Calculated properties

* α-cristobalite SiO₂(101) surface with 4.9 single silanol groups per nm², band of the O-H stretch of OH bonded to Al and Hf (one mode per cell) at the reacting site after the step Hf-O-H* + AlMe3 → Hf-O-AlMe2* + CH4 (earlier: HfCl4 binds at O-H and loses Cl as HCl, then H2O replaces the grafted group's Cl with OH, releasing HCl (three times)), 1.6 nm² supercell: DFT (PBEsol) (remark: the product may have lower forms) mean internuclear distance r of the bonds taking part in the stretch 0.968 Å
* amorphous InGaZnO4 with 6.9 OH per nm², band of the Ga-O stretch of OH bonded to Ga and In (one mode per cell) at the reacting site after the step O-SiH2(NHtBu)* + H2O → O-SiH2(OH)* + tBuNH2 (earlier: SiH2(NHtBu)2 binds at O-H and loses NHtBu as tBuNH2), 1.2 nm² cell: rev-vdW-DF2 (remark: one small patch, and a learned potential made the glass; the product may have lower forms) mean internuclear distance r of the bonds taking part in the stretch 1.900 Å
* uncovered (0001) face of ruthenium, band of the C-H stretch of CH3 bonded to Ru and Si (the lower in wavenumber of 2 such; 2 modes per cell) at the reacting site after the step SiHMe3 → SiMe3* + H*, 1.0 nm² supercell: DFT (PBEsol) (remark: the product may have lower forms) mean internuclear distance r of the bonds taking part in the stretch 1.155 Å
* β-Si3N4(0001) with 6.0 NH2 and 6.0 NH per nm², band of the antisymmetric Si-N stretch of N bonded to Hf and two Si (one mode per cell) at the reacting site before the step N-HfCl(NH2)2* + NH3 → N-Hf(NH2)3* + HCl (earlier: HfCl4 binds at N-H and loses Cl as HCl, then NH3 replaces the grafted group's Cl with NH2, releasing HCl (twice)), 1.5 nm² cell: rev-vdW-DF2 mean internuclear distance r of the bonds taking part in the stretch 1.699 Å
* clean 2×1-reconstructed Si(001) surface, band of the Ge-H stretch of GeH bonded to Ge and two Si (one mode per cell) at the reacting site after the step SiHCl3(g) → SiCl3* + H* (at the two atoms of one dimer (bare Ge and bare Ge)), 2.4 nm² supercell: r2SCAN+rVV10 (remark: the product may have lower forms) mean internuclear distance r of the bonds taking part in the stretch 1.538 Å, Cartesian IFC between the bonded atoms in the bond direction 15.3 eV/Å²
* bare monoclinic HfO2(-111), band of the antisymmetric Hf-O stretch of O bonded to two Hf (one mode per cell) at the reacting site after the step HfCl3* → HfCl2* + Cl* (earlier: HfCl4 dissociates at its bond to Cl), 1.3 nm² cell: r2SCAN+rVV10 (remark: the product may have lower forms) mean internuclear distance r of the bonds taking part in the stretch 1.939 Å, Cartesian IFC between the bonded atoms in the bond direction 18.4 eV/Å², contribution of the assigned motion to the band 75 %
* diamond(111) with 1 ML of H (one on each surface C atom), band of the C-H stretch of CH bonded to three C (16 modes per cell), 0.9 nm² supercell: rev-vdW-DF2 mean internuclear distance r of the bonds taking part in the stretch 1.115 Å
* uncovered (111) face of aluminum, band of the Hf-N stretch of N bonded to two C and Hf (mixed with the rock of CH3 bonded to N; 2 modes per cell) at the reacting site after the step Hf(NMe2)4 → Hf(NMe2)3* + NMe2*, 1.1 nm² supercell: rev-vdW-DF2 (remark: the product may have lower forms) mean internuclear distance r of the bonds taking part in the stretch 2.038 Å
* Ir(111) with a (2×2) O adlayer at quarter-monolayer coverage in fcc hollows, band of the antisymmetric C-H stretch of CH2 bonded to C and Ir (one mode per cell) at the reacting site after the step Ru(EtCp)2 → C14H17Ru* + H* (Ru(EtCp)2 dissociates at a C-H bond of an ethyl's CH3), 1.0 nm² supercell: rev-vdW-DF2 (remark: the product may have lower forms) mean internuclear distance r of the bonds taking part in the stretch 1.104 Å
* uncovered (111) face of rhodium, band of the symmetric Si-C stretch of CH3 bonded to Si (one mode per cell) at the reacting site after the step SiMe3(NMe2) → SiMe3* + NMe2*, 1.0 nm² supercell: r2SCAN+rVV10 (remark: the product may have lower forms) mean internuclear distance r of the bonds taking part in the stretch 1.892 Å, Cartesian IFC between the bonded atoms in the bond direction 12.7 eV/Å²
* zinc-blende ZnS(110), with one H2S for each top Zn, a third of them split into SH and H, band of the S-H stretch of hydrogen-bonded SH2 bonded to Zn (the lower in wavenumber of 2 such; one mode per cell) at the reacting site after the step S-H* + MoO2Cl2 → S-MoO2Cl* + HCl, 1.2 nm² cell: DFT (PBEsol) (remark: the product may have lower forms) mean internuclear distance r of the bonds taking part in the stretch 1.400 Å
* H-covered GaN(0001), band of the Ga-H stretch of GaH bonded to three N (2 modes per cell) at the reacting site before the step H* + H* → H2(g) (at two neighbouring top atoms (Ga-H and Ga-H); with H on three top atoms in four), 1.0 nm² supercell: rev-vdW-DF2 mean internuclear distance r of the bonds taking part in the stretch 1.559 Å
* uncovered (110) face of molybdenum, band of the N-C stretch of CH3 bonded to N (mixed with the N-C stretch of CH2 bonded to two Mo and N; one mode per cell) at the reacting site after the step NMe2* → MeN=CH2* + H* (earlier: NMe2 is adsorbed alone), 1.1 nm² supercell: rev-vdW-DF2 (remark: the product may have lower forms) mean internuclear distance r of the bonds taking part in the stretch 1.467 Å